Computed values

[hybrid DFT (HSE06)] TaO2Cl2 [Cccm]: calculated min. direct gap = 2.26 eV
[hybrid DFT (HSE06)] Cs4BiMgCl3 [P4/nmm]: calculated E_g = 1.1 eV
[DFT (r2SCAN)] Ba2CrNpO6 [P4/mmm]: total magnetic moment per atom = 0.0 μB per atom
[DFT (r2SCAN)] CoMnSe3 [Cc]: mass per unit volume = 4.82 g cm⁻³, E_compound − E_competing phases = 266 meV atom⁻¹, cohesive energy per atom = 3.42 eV/atom, total density of states (TDOS) at E_F = 0.45 per eV per atom
[r2SCAN+rVV10] Li2CaSiSe4 [I-4]: mean atomic volume = 26 Å3/atom
[hybrid DFT (HSE06)] LiLu2SbO6 [P2_1/c]: ΔH_f = -2.7 eV/atom
[r2SCAN+rVV10] K2SnBi [Pbcm]: mass per unit volume = 4.63 g cm⁻³, E_compound − E_competing phases = -26 meV atom⁻¹, cohesive energy per atom = 2.42 eV/atom, total density of states (TDOS) at E_F = 0.17 per eV per atom
[hybrid DFT (HSE06)] Tl2SiXeF6 [I4/mmm]: calculated min. direct gap = 5.71 eV
[r2SCAN+rVV10] GdThO2N [P-3m1]: maximum magnetic moment on an individual atom = 6.85 Bohr magnetons, μ_0M = 0.00 T, E(lowest non-FM order) − E(FM) = -4 meV per magnetic atom
[r2SCAN, from the optical spectrum] W8Os2C7 [R-3m], wavelength: 633, thickness: 10: plasma frequency of the Drude term = 3.35 eV
[DFT (PBE)] PbI2 (plumbous iodide) [I4/mcm]: ΔH_f = -0.5 eV/atom [measured: PbI2 (trigonal, P-3m1): formation enthalpy = -175.5 kJ/mol (298 K)]
[r2SCAN+U] CaTi2O4 [Cmcm]: total magnetic moment per atom = 0.0 μB per atom